First-principles data

With r2SCAN on HSE06 geometries, we obtain for the (H_i + Va_N) complex in h-boron nitride [P6_3/mmc] (at the measured lattice, charge -1, spin 1/2, about Cs symmetry, nucleus: B with 2 N at 1.48 to 1.58 Å and 1 B at 1.86 Å, with the most spin, mean of 2 alike) a ¹¹B quadrupolar coupling constant CQ of 1.86 MHz and a net spin within the atom's Voronoi cell of 0.312 electrons.